Computed values

CaF6Sn (space group Fm-3m, cubic) / r²SCAN+rVV10+SOC / formation enthalpy: -3.33 eV/atom
Pb5S4Se2Sn (space group P-3m1, trigonal) / PBEsol / lowest zone-center optical phonon frequency (negative if imaginary): 24.57 cm-1